Computed values

compound, space group, case, theory, remark, calculated band gap [eV], experiment
La5ScO9, #156, -, PBE, -, 3.3, -
Nb3Si5C4Ge4, #6, -, TPSS, -, 0.0, -
Al2PAs, P-4m2, -, HSE06, -, 1.9, -
bismuth(III) sulfide (Bi2S3), -, isolated sheet, HSE06, -, 1.7, -
Ti2HfCN2, Imm2, -, PBEsol, -, 0.0, -
LaTe2, P63/mmc, -, PBE+D3(BJ), -, 0.0, -
zinc-blende lead(II) sulfide, -, -, GW (G0W0 from PBE), -, 1.1, "PbS (NaCl type, Fm-3m): band gap 0.42 eV (300 K, direct)"
In3GaTe2Se2, #156, "ε_biax = +3% in the (0001) plane, all other strains zero", r2SCAN+D3(BJ), doubtful: the gap is so narrow that the bands may be crossed or inverted, 0.0, -